DFT results

## SnGe2O6 in C2/c, (001) surface, 10.6 Å film
DFT-HSE06 results
calculated band gap: 2.85 eV

## Al2AsSb in R3m, (11-20) surface, 8.5 Å film
DFT-HSE06 results
calculated band gap: 1.54 eV

## ZnSe, (10-10) slab, ~10 Å thick
DFT-r2SCAN results
calculated band gap: 2.14 eV

## In3PAsSb in Imm2, (100) surface, 4.3 Å film
DFT-HSE06 results
calculated band gap: 1.77 eV

## Ta₃Nb₃HgSn in R3, rhombohedral
DFT-PBE results
calculated band gap: 0.00 eV

## Ge₂Bi₃SbTe₈ in Pm, monoclinic, freestanding sheet, 1 ML
rev-vdW-DF2 results
calculated band gap: 0.93 eV

## 1T-SnSe2 in P-3m1, sheet, 3 layers
WC results
calculated band gap: 0.59 eV
experiment: bulk SnSe2 (trigonal, P-3m1): band gap 0.97 eV

## GaAlAsP in I212121
GW (G0W0@PBE) results
calculated band gap: 1.94 eV